PBE0-D3(BJ)//ωB97X-D3(BJ) run on gas-phase dissociative electron attachment e⁻ + ZnMe(NCO) → ZnMe + NCO⁻ (remark: not checked against measurements) finished: thermochemical threshold energy at 0 K = 1.11 eV